| compound | theory | remark | result |
|---|---|---|---|
| step in which adsorbed CH3C(C)O and adsorbed O react to give adsorbed CH2C(C)O and adsorbed OH on Mo(321) | harmonic transition-state theory on rev-vdW-DF2 | this method missed its lab check on barriers | lg(kf/s⁻¹) at 200 °C, site-normalised, unit coverages -0.3; lg(kf/s⁻¹) at 300 °C, site-normalised, unit coverages 1.9; lg(kf/s⁻¹) at 400 °C, site-normalised, unit coverages 3.5; log10 of the reverse rate coefficient in s⁻¹ per surface site at 300 °C, for unit coverages of the reacting species 7.4 |
| the reaction CH2C(O)CHC(CH)O* → CH2C(O)CHC(C)O* + H* on Ru(0001) | harmonic transition-state theory on optB88-vdW//rev-vdW-DF2 | the same calculation in rev-vdW-DF2 missed its lab check on barriers | base-10 logarithm of the forward reaction rate constant in s⁻¹ at 200 °C 8.9; base-10 logarithm of the forward reaction rate constant in s⁻¹ at 300 °C 9.7; base-10 logarithm of the forward reaction rate constant in s⁻¹ at 400 °C 10.2; log10 of the reverse rate coefficient in s⁻¹ per surface site at 300 °C, for unit coverages of the reacting species 7.6 |